Calculated properties

Ir4SeS3F4 (space group R3m, rhombohedral); rVV10; bulk modulus B: 57 GPa
Cd4Hg2Se2Te3S (space group C2); Stillinger-Weber (force field); bulk modulus B: 49 GPa